Calculated properties

Compound  Space group  Method  Calculated least direct gap [eV]
monoclinic LuWN3  C2/c  HSE06  3.30